Dissolved Ru in RhAl (Pm-3m) (rich limits set by the pure elements or spontaneous vacancies, ignoring other compounds) was studied in PBEsol on r²SCAN geometries (remark: the same calculation in r2SCAN missed its lab check; this route is in doubt), where its equilibrium activation energy Q for diffusion via Al vacancies in the Rh-rich limit, measured from its lowest-energy site equals 3.34 eV and its activation energy for Al-vacancy-mediated diffusion at equilibrium under Al-rich conditions, referenced to the most stable site equals 9.14 eV. Within HSE06 on r²SCAN geometries, an O atom (neighbours Ga at 1.88 Å (which has 4 O), In at 2.06 Å (4 O), In at 2.08 Å (5 O); 2.71 Å from the defect) at an O vacancy holding one H (charge +1; as H on metal; the missing O was bonded to 4 In; nearest metals In at 2.2 Å, In at 2.2 Å, In at 2.5 Å, In at 2.6 Å and Ga at 3.6 Å) in In-Ga-O in the amorphous phase (In:Ga at. ratio 2:1) (remark: such values missed their lab check; a learned potential made the glass) is found to have a ¹⁷O QCC (C_Q) of 6.29 MHz and an asymmetry ηQ of the quadrupole coupling tensor of 0.38. Within transition-state theory on rev-vdW-DF2//r²SCAN+rVV10, the reaction Sn-O-H* + GaMe3 → Sn-O-GaMe2* + CH4 (next cycle's ligand exchange; following O-H* + SnCl4 → O-SnCl3* + HCl and then O-SnCl3* + H2O → O-SnCl2(OH)* + HCl and then O-SnCl2(OH)* + H2O → O-SnCl(OH)2* + HCl and then O-SnCl(OH)2* + H2O → O-Sn(OH)3* + HCl; the grafted Sn is bonded to one O and one OH of the surface) on α-cristobalite SiO₂(101) with a single-silanol density of 4.9 nm⁻² (calculated in a cell of 1.63 square nanometers) (remark: r2SCAN+rVV10 missed its lab check on barriers; the starting surface has a lower form) is found to have a common logarithm of the reaction rate in s⁻¹ per open site under 1 Torr of reactant gas at 100 °C of 3.1, a common logarithm of the reaction rate in s⁻¹ per open site under 1 Torr of reactant gas at 200 °C of 2.5, a common logarithm of the reaction rate in s⁻¹ per open site under 1 Torr of reactant gas at 300 °C of 2.2, a common logarithm of the reaction rate in s⁻¹ per open site under 1 Torr of reactant gas at 400 °C of 2.0, a decadic logarithm of the unimolecular rate constant (s⁻¹) for reaction of the adsorbed complex at 100 °C of 4.8 and a decadic logarithm of the unimolecular rate constant (s⁻¹) for reaction of the adsorbed complex at 200 °C of 6.4. Si_W in a-Ru₄₆W₂₈N₂₆ (mean of the per-site values) was studied in DFT-r2SCAN (remark: not checked against measurements; a learned potential made the glass; other atoms move most in some hops; some hops end in hardly any well; only 2 sites gave a value; sites were chosen for an easy hop of the host's atom), where its Em into a neighbouring V_W equals 0.63 eV. A Nb-on-Ta substitution in tantalum diboride (TaB₂) (No. 191) was studied in optB86b-vdW on r²SCAN geometries (remark: not checked against measurements), where its defect formation energy of dissolved Nb, chemical potentials fixed by bulk Nb and bulk Ta equals -0.28 eV. a Si dangling bond (backed by two Si and one Ge) with N in place of the Si near the interface of SiO2 on Si0.5Ge0.5(001) strained to Si (0.8 Å from interface 2 on the Si₀.₅Ge₀.₅ side) was studied in DFT-HSE06 (remark: one site in one model), where its total spin moment in charge state 0 equals 0.00 Bohr magnetons, its N–Si bond length, the shortest bond of the N atom, in charge state 0 equals 1.818 angstrom and its Q(N) from IAO analysis, charge state 0 equals -0.93 e. Within PBEsol on HSE06 geometries, Pb on Mg's site in MgO (Fm-3m) (charge +1, spin 1/2, about Oh symmetry, nucleus: Pb with 6 O at 2.24 Å, part of the defect and with the most spin) (remark: the isotropic part lacks core polarization) is found to have a ²⁰⁷Pb isotropic hyperfine constant A_iso of 36362 MHz and a b for ²⁰⁷Pb (A∥ = a + 2b) of 0.00 MHz. Si2H6 adsorbed on Si-terminated MnP-type RhSi(011) (axes b < a < c) precovered with 4.4 CH2CHCH2 per nm² (1.58 nm² of surface per periodic cell) was studied in rev-vdW-DF2 (remark: this method missed its lab check on clean surfaces; an adsorbed state may be short-lived; it binds differently on the clean surface), where its adsorption energy relative to that on the clean surface (positive = destabilized) equals 0.50 eV. Os migration by the vacancy mechanism in TiSi2 (Fddd) (on Ti's site, paired with a vacancy of Ti, axes a < b < c, rich limits set by the pure elements or spontaneous vacancies, ignoring other compounds) was studied in DFT-r2SCAN (remark: this method missed its lab check; diffusion in real samples may be far faster), where its Ti-rich activation energy for diffusion via equilibrium vacancies equals 8.25 eV and its Si-rich activation energy for diffusion via equilibrium vacancies equals 6.66 eV. An O atom (bonded to 1 In and 2 Zn; to 1 In and 3 Zn without the defect; 2.67 Å from the defect) at an O vacancy holding one H (charge +1; as H on metal; the missing O was bonded to 1 In and 3 Zn; nearest metals Zn at 1.8 Å, Zn at 1.8 Å, Zn at 2.0 Å, In at 2.4 Å and Ga at 3.6 Å) in amorphous In-Ga-Zn-O (In:Ga:Zn = 1:1:4) was studied in LAK on r²SCAN geometries (remark: such values missed their lab check; a learned potential made the glass), where its ¹⁷O QCC (C_Q) equals -4.86 MHz. Within DD-PBE0 on HSE06 geometries, Be on Ga's site next to O on As's site in zinc-blende GaAs (F-43m) (charge -1, spin 1/2, about Cs symmetry, nucleus: As with 4 Ga at 2.44 to 2.46 Å, 2.46 Å from the atom with the most spin, mean of 2 alike) (remark: this charge is never the stable one; the isotropic part lacks core polarization) is found to have an A_iso(⁷⁵As) of 78.5 MHz and an axial hyperfine interaction parameter b for ⁷⁵As (where A∥ = a + 2b) of 13.3 MHz. Within ωB97M-V//ωB97X-D3(BJ), a reaction intermediate for the protolytic cleavage GeCl(NH₂)₃ + NH₃ → Ge(NH₂)₄ + HCl (gas phase) (singlet electronic state, H still bonded to N and Ge newly bonded to N, no other reacting bonds present) (remark: not checked against measurements) is found to have a ΔH(298 K) relative to separated reactants of 16.2 kJ mol⁻¹.